DFT results

Crystal & Symmetry & System & Functional & Remark & Formation energy from the elements [eV/atom] & experiment \\
\hline
CuAuS2F2 & P2/m & 1 + 1 superlattice & r2SCAN+D3(BJ)-ATM & - & -0.64 & - \\
tetragonal Ta$_{5}$VPd$_{2}$ & P$\bar{4}$m2 & - & r²SCAN & - & -0.15 & - \\
Cr3Ge & Pm-3n & - & GGA-PBEsol & - & -0.17 & - \\
monoclinic CsRbMgCdSb$_{2}$ & Pm & periodic 2/2 multilayer & HSE06 & - & -0.58 & - \\
trigonal ScAlTe$_{2}$ & P$\bar{3}$m1 & periodic 4/4 multilayer & HSE06 & - & -0.78 & - \\
tetragonal BaSrMg$_{4}$Cu$_{2}$In$_{2}$ & P4mm & periodic 1/1 multilayer & MACE-MPA-0 (machine-learned potential) & - & -0.17 & - \\
K2Ga2O2TeS & Pmm2 & 1 + 1 superlattice & r²SCAN & - & -1.23 & - \\
FeB-type TiB & - & - & MS1 & doubtful: it includes the strain energy of another functional's geometry & -0.83 & formation enthalpy = -158.8 kJ/mol (literature value) \\